BaAg2Si (P63/mmc, No. 194) by vdW-DF3-opt2 (remark: doubtful: it includes the strain energy of another functional's geometry) => formation energy -0.2 eV/atom
anticotunnite Li2O by AM05 (remark: doubtful: it includes the strain energy of another functional's geometry) => formation energy -1.8 eV/atom; vs measured: Li2O (cubic, Fm-3m): formation enthalpy = -597.9 kJ/mol (298.15 K)
Pt2Cu3 (I4/mmm, No. 139) by mBEEF => formation energy -0.1 eV/atom
CsGaCl3 (Fm-3m, No. 225) by DFT (r2SCAN) => formation energy -1.6 eV/atom
WReS2Te2 (P-3m1, No. 164) by DFT-LDA (remark: doubtful: it includes the strain energy of another functional's geometry) => formation energy -0.4 eV/atom
ErLuNi2Ga4 (Amm2) by DFT (r2SCAN) => formation energy -0.7 eV/atom
VHg (R-3m, No. 166) by SCAN+rVV10 (remark: not the ground state; doubtful: it relaxed to a cell whose proportions differ from the given one's by over 8%) => formation energy 0.3 eV/atom
ordered PbZnS0.5Te1.5 (C2/m, No. 12) by SOGGA (remark: doubtful: it includes the strain energy of another functional's geometry) => formation energy -0.2 eV/atom
TiTa2S2Se4 (P3m1, No. 156) by vdW-DF3-opt1 => formation energy -1.0 eV/atom
BaSn2Te3 (P-3m1, No. 164) by PET-MAD-S 1.6 (machine-learned potential) => formation energy -0.9 eV/atom
BeCu3S4 (P-43m) by DFT (r2SCAN) => formation energy -0.5 eV/atom
TaNi5 (F-43m, No. 216) by SOGGA => formation energy -0.3 eV/atom